1. PtTe [R-3m], free-standing 2D crystal, 1L: rev-vdW-DF2 electron work function 4.83 eV
2. rhombohedral graphite (C), free-standing 2D crystal, 3-layer slab: LDA (remark: doubtful) electron work function 4.52 eV; vs lab value: C (graphene): work function 4.56 eV (monolayer, one layer, transferred onto Al2O3/Al foil, KPFM)
3. C54-TiSi2, (010)-oriented surface, 8.2-Å-thick slab: PBE electron work function 4.51 eV; vs lab value: TiSi2 (Fddd): work function 3.95 eV
4. RhCuAl4 [I422], (100)-oriented surface, 9.0-Å-thick slab: revPBE electron work function 4.07 eV
5. tetragonal WSi2, (110)-oriented surface, 11.3-Å-thick slab: PBEsol electron work function 4.38 eV; vs lab value: WSi2 (I4/mmm): work function 4.7 eV (300 K)
6. ZrPdSn [F-43m], (110) surface, 11.2 Å film: PBE electron work function 4.05 eV
7. CoCu3 [Cmcm], (001)-oriented surface, 7.0-Å-thick slab: PBEsol electron work function 4.72 eV
8. TiSi, (100) slab, ~11 Å thick, outermost Ti replaced by Zr: LDA+SOC electron work function 3.70 eV
9. MoSiC2 [P6_3mc], (11-20)-oriented surface, 6.2-Å-thick slab: PBEsol electron work function 4.81 eV
10. Zr5CN4 [C2/m], (100)-oriented surface, 9.3-Å-thick slab: PBEsol electron work function 3.70 eV
11. VNbC2 [P-6m2], (11-20)-oriented surface, 8.8-Å-thick slab: RPBE electron work function 3.52 eV
12. alpha-Cr, (001)-oriented surface, 9.9-Å-thick slab: LDA (remark: doubtful) electron work function 3.96 eV; vs lab value: Cr (α, bcc, Im-3m): work function 4.5 eV